DFT results

## magnesium zinc oxide (Mg2Zn5O7) [Imm2], Imm2-ordered, unlike-pair fraction 29%
SOGGA results
hole mass (harmonic mean over directions): 0.626 m_e

## Br3I [P-1], 1 GPa
DFT-LDA results
hole mass (harmonic mean over directions): 1.727 m_e

## calcium titanium lead oxide (CaTiPb2O6) [F-43m]
BEEF-vdW results
remark: doubtful
hole mass (harmonic mean over directions): 1.418 m_e

## magnesium titanium oxide (Mg6TiO8) [Fm-3m], +2% [001] uniaxial strain, lateral dimensions fixed
GGA-PBEsol results
hole mass (harmonic mean over directions): 1.932 m_e
energy relative to the unstrained cell: 2.884 meV/atom
uniaxial stress, positive in tension: 4.452 GPa

## Al2GeSe [I-42d], -1.6% biaxial strain in the (001) plane
MS1 results
hole mass (harmonic mean over directions): 0.510 m_e
energy relative to the unstrained cell: 4.208 meV/atom
mean in-plane stress, positive in tension: -1.738 GPa

## C6H4Br2O2S [Pc], +2% biaxial strain in the (001) plane, other dimensions held
rVV10 results
remark: doubtful
hole mass (harmonic mean over directions): 4.306 m_e

## CdN6 [P21/c]
rev-vdW-DF2 results
hole mass (harmonic mean over directions): 1.746 m_e

## LiNbO3-type GeO3Zn [R3c], 3 GPa
TASK results
hole mass (harmonic mean over directions): 2.074 m_e

## CdCl2SSr [P2/m]
TASK results
remark: doubtful
hole mass (harmonic mean over directions): 0.868 m_e

## Al4In2P5Sb [P3m1]
GGA-PBEsol results
remark: doubtful: the gap is so narrow that the bands may be inverted
hole mass (harmonic mean over directions): 0.273 m_e

## yttrium iodide (YI3), nanosheet
EV93 results
hole mass (harmonic mean over directions): 0.720 m_e

## F2OTh [Pmmn]
SCAN results
hole mass (harmonic mean over directions): 1.032 m_e

## B6CaO12Pb2 [R-3]
vdW-DF-cx results
hole mass (harmonic mean over directions): 1.742 m_e

## O6SeY2 [I-42m], with the lattice vectors of Y2SO6
DFT-LDA results
remark: doubtful
hole mass (harmonic mean over directions): 1.848 m_e

## scandium silver selenide (ScAgSe2) [P-3m1], +0.75% isotropic strain within the (10-10) plane
mBEEF results
hole mass (harmonic mean over directions): 0.311 m_e
energy relative to the unstrained cell: -0.402 meV/atom
mean in-plane stress, positive in tension: -0.107 GPa

## Rb3K2LiSb2 [R-3m]
r²SCAN results
remark: doubtful
hole mass (harmonic mean over directions): 1.408 m_e

## W3SSe5 [Cm]
rev-vdW-DF2 results
hole mass (harmonic mean over directions): 0.869 m_e

## magnesium silver tin sulfide (MgAg2SnS4) [I222]
GGA-PBEsol results
hole mass (harmonic mean over directions): 0.441 m_e

## La2STe2 [R-3m], +3% isotropic strain within the (0001) plane
r2SCAN+D3(BJ) results
hole mass (harmonic mean over directions): 1.329 m_e
energy relative to the unstrained cell: 11.64 meV/atom
mean in-plane stress, positive in tension: 1.724 GPa

## Ba3O6Se [R-3]
WC results
remark: doubtful
hole mass (harmonic mean over directions): 2.496 m_e

## strontium tin titanium oxide (SrSn3Ti4O12) [Amm2], uniaxial [010] strain of -1%
SG4 results
remark: doubtful
hole mass (harmonic mean over directions): 0.841 m_e

## Ge2SbScTe5 [P3m1], 2 GPa
r2SCAN+rVV10 results
remark: doubtful: the gap is so narrow that the bands may be inverted
hole mass (harmonic mean over directions): 0.061 m_e

## C6H6GaIO2 [P-1]
r²SCAN results
remark: doubtful
hole mass (harmonic mean over directions): 3.152 m_e

## thallium oxide (Tl2O) [R-3m], uniaxial [11-20] strain of +1.5%
rev-vdW-DF2 results
hole mass (harmonic mean over directions): 0.164 m_e
energy relative to the unstrained cell: 0.518 meV/atom
uniaxial stress, positive in tension: 0.555 GPa